compound, theory, remark, effective metal work function [eV]
Pd₃Mo/a-HfO₂ gate stack, r2SCAN meta-GGA, a learned potential made the glass; this method failed a lab check: effective work function on HfO₂, 4.539
"largely disordered Al₃Ru/a-ZrO₂ gate stack, with 2 O/nm² at the interface", r2SCAN meta-GGA, a learned potential made the glass; this method failed its lab check, 3.561
crystalline ScZrC2 on amorphous HfO2 with 2 O/nm² between them, r2SCAN meta-GGA, a learned potential made the glass; this method failed its lab check, 3.412
Pd3Ni on amorphous ZrO2, r2SCAN meta-GGA, a learned potential made the glass; this method failed a lab check: effective work function on HfO₂, 4.842
"largely disordered ScY/a-ZrO₂ gate stack, with 2 O/nm² at the interface", r2SCAN meta-GGA, a learned potential made the glass; this method failed its lab check, 3.577
"largely disordered Al₃Ni/a-Al₂O₃ gate stack, with 7 O/nm² at the interface", r2SCAN meta-GGA, a learned potential made the glass; this method failed its lab check, 3.915
"largely disordered La₃Mo/a-HfSiO₄ gate stack, with 2 O/nm² at the interface", r2SCAN meta-GGA, a learned potential made the glass; this method failed its lab check, 3.520
"crystalline Hf₃TaN₄/a-HfO₂ gate stack, with 4.5 O/nm² at the interface", r2SCAN meta-GGA, a learned potential made the glass; this method failed its lab check, 3.916
"largely disordered PdZr/a-Al₂O₃ gate stack, with 7 O/nm² at the interface", r2SCAN meta-GGA, a learned potential made the glass; this method failed its lab check, 4.026
"largely disordered BaNi/a-Al₂O₃ gate stack, with 7 O/nm² at the interface", r2SCAN meta-GGA, a learned potential made the glass; this method failed its lab check, 3.215
Zr₃Pt/a-ZrO₂ gate stack, r2SCAN meta-GGA, a learned potential made the glass; this method failed a lab check: effective work function on HfO₂, 3.664
Os3Lu on amorphous HfO2, r2SCAN meta-GGA, a learned potential made the glass; this method failed a lab check: effective work function on HfO₂, 3.766
AlPt/a-Al₂O₃ gate stack, r2SCAN meta-GGA, a learned potential made the glass; this method failed a lab check: effective work function on HfO₂, 4.288
crystalline Ta3HfN4 on amorphous ZrO2 with 2 O/nm² between them, r2SCAN meta-GGA, a learned potential made the glass; this method failed its lab check, 4.609
crystalline ScVN2 on amorphous Al2O3 with 7 O/nm² between them, r2SCAN meta-GGA, a learned potential made the glass; this method failed its lab check, 3.924
"crystalline VAlN₂/a-ZrO₂ gate stack, with 2 O/nm² at the interface", r2SCAN meta-GGA, a learned potential made the glass; this method failed its lab check, 4.079
Pt₃Lu/a-Al₂O₃ gate stack, r2SCAN meta-GGA, a learned potential made the glass; this method failed a lab check: effective work function on HfO₂, 4.639
Mo₃Ga/a-HfO₂ gate stack, r2SCAN meta-GGA, a learned potential made the glass; this method failed a lab check: effective work function on HfO₂, 3.993
"largely disordered HfPt/a-HfSiO₄ gate stack, with 4.5 O/nm² at the interface", r2SCAN meta-GGA, a learned potential made the glass; this method failed its lab check, 3.960
"crystalline Nb₃MoC₄/a-ZrO₂ gate stack, with 2 O/nm² at the interface", r2SCAN meta-GGA, a learned potential made the glass; this method failed its lab check, 4.806
"crystalline TaWN₂/a-HfO₂ gate stack, with 7 O/nm² at the interface", r2SCAN meta-GGA, a learned potential made the glass; this method failed its lab check, 4.720
"crystalline TiZrC₂/a-ZrO₂ gate stack, with 2 O/nm² at the interface", r2SCAN meta-GGA, a learned potential made the glass; this method failed its lab check, 3.466
"crystalline HfWN₂/a-ZrO₂ gate stack, with 7 O/nm² at the interface", r2SCAN meta-GGA, a learned potential made the glass; this method failed its lab check, 4.415
"crystalline HfN/a-HfO₂ gate stack, with 7 O/nm² at the interface", r2SCAN meta-GGA, a learned potential made the glass; this method failed its lab check, 4.080